With PET-OMAD-S (machine-learned potential), we obtain for the (100) orthorhombic V₅Sn surface in No. 65 (slab thickness = 6.5 Å) a surface energy per unit area of 2.18 J/m^2.
Calculations on orthorhombic V₄NiGa in No. 65 with r2SCAN meta-GGA yield a unit cell dimension a of 3.919 Å, a unit-cell parameter b of 12.48 Å, a c of 3.137 Å, a density of 7.188 g/cm^3, an average nearest-neighbor distance ⟨dNN⟩ of 2.511 Å and a shortest interatomic distance d_min of 2.510 Å.